First-principles data

rhombohedral PdAu₂Sn₃ (R3̄c), Ni on the Pd site (Ni_Pd), substitution level 1/4; SOGGA; substitutional energy 0.7 eV
Ti5Pd (Cmmm); TPSS (remark: doubtful: it includes the strain energy of another functional's geometry); ΔEf -0.2 eV per atom
monoclinic Ta₄CN (C2/m), neutral N interstitial (Nᵢ), 36 atoms per supercell, pure elements as reference; PET-OMat-S (machine-learned potential); E_f -1.3 eV
tetragonal TiPtAuCu (100) (I4̄m2), 11.7 Å thick film; DFT-HSE06; calculated band gap 0.0 eV
triclinic CuPbF₆ (P1̄); DFT-PBEsol; max. atomic spin moment ms 0.768 μ_B
rhombohedral BaPt₂CuGa₄ (R3̄m); DFT-PBEsol; softest optical mode frequency at q = 0 (negative if unstable) 41.05 cm⁻¹
tetragonal MnRh₅In₄ (101) (P4/mmm), 6.2 Å thick film; DFT-r2SCAN; surface formation energy 2.0 J/m²
orthorhombic Ba₂Pt₃ (110) (Cmce), 9.7 Å thick film; r2SCAN+D3(BJ); calculated band gap 0.0 eV
monoclinic ordered Cs₀.₅K₀.₅AsF₄ (C2); LMBJ; average electron effective mass 1.99 m₀
Sc₂Al₃Ge₂, (100) slab, ~10 Å thick, indexed on the ordered crystal's axes, outermost Al replaced by Mg; DFT-r2SCAN; DOS within ~0.2 eV of EF 0.358 states/eV per atom
hexagonal Y₃AuAl₃Ge₂ (P6̄2m); r2SCAN+SOC (remark: doubtful: it includes the strain energy of another functional's geometry); ΔEf -0.8 eV per atom
monoclinic ordered Hf₀.₅Ti₀.₅Ge₂ (110) (C2/m), 11.8 Å thick film; DFT-PBEsol; DOS within ~0.2 eV of EF 0.662 states/eV per atom
tetragonal SrRuIrGa₂ (100) (I4̄m2), 12.7 Å thick film; DFT-HSE06; calculated band gap 0.0 eV
orthorhombic Ta₂Ge (100) (Pnma), 13.6 Å thick film; DFT-HSE06 (remark: doubtful: it includes the strain energy of another functional's geometry); surface formation energy 3.2 J/m²
ScPdNi4 (F-43m), neutral Sc vacancy, 24-atom cell; DFT-HSE06; DOS within ~0.4 eV of EF 0.716 states/eV per atom
orthorhombic Ba₂Ga₃Sn₅ (C222), Al on the Sn site (Al_Sn) (site 1 of 4), substitution level 1/15; optB88-vdW (remark: doubtful: it includes the strain energy of another functional's geometry); substitutional energy 0.0 eV